Compound  Space group  System  Method  Result  measured
V4FePd5  P4/m  -  DFT (r2SCAN)  magnetic moment per atom 0.0 Bohr magnetons per atom  -
Bi2 Cs1  P6_3/mmc  -  DFT-PBE  magnetic moment per atom 0.0 Bohr magnetons per atom  -
Li1 O4 Sc1 Zr1  P4_322  -  hybrid DFT (HSE06)  computed smallest valence-to-conduction band separation at the same k-point 5.32 eV  -
B1 ErAs  -  -  DFT (r2SCAN)  E_f -1.8 eV/atom  formation enthalpy = -75.6 kcal/mol (NaCl structure)
B1 Mo1 Re1  P4/mbm  -  DFT-PBE  modulus of elasticity in shear 156 GPa; Young's modulus 405 GPa  -
Cr1 F6 K2 Rh1  Fm-3m  -  r2SCAN+U  ρ_calc 3.88 g/cm³; E_hull (compound itself excluded from the hull) 170 meV per atom  -
Li4 O9 Ti2 V3  C2/m  -  r2SCAN+U  cell volume per atom 9 Å3/atom  -
Fe1 I2  C2/m  -  r2SCAN+U  E_f -0.4 eV/atom  Fe1 I2 (P-3m1): formation enthalpy = -24.2 kcal/mol (298 K)
Mn1 Nb1 W8  R3m  no spin  DFT (r2SCAN)  bulk modulus 297 GPa  -
Hf1 Li2 Mg1 O4  P2/m  -  DFT (r2SCAN)  E_f -2.9 eV/atom  -
C48 Cl8 Li1 Rb7  Pm  -  r2SCAN+rVV10  bulk modulus 83 GPa  -
Al1 Mg1 N3 Zn2 (001) surface  P2/m  against: water  HSE06, with the vacuum from r2SCAN  ionization energy (HSE06) 4.06 eV; depth of the HSE06 conduction band minimum below the vacuum level 2.28 eV  -